crystal; system; method; remark; quadrupole coupling C_Q of ⁶⁷Zn [MHz]
low-density a-InGaZnO4 model with ρ = 5.24 g·cm⁻³; "Zn atom (bonded to 4 O; 3.19 Å from the defect) at an O vacancy holding two H (charge +2; as one H on metal and a hydroxyl; the missing O was bonded to 2 Ga and 2 Zn; nearest metals Ga at 1.8 Å, Ga at 1.9 Å, Zn at 2.6 Å, Zn at 3.4 Å and Zn at 3.6 Å)"; LAK on r2SCAN geometries; "such values missed their lab check; a learned potential made the glass; includes a lasting rearrangement of the glass; the sign means little, as η is near 1"; -33.1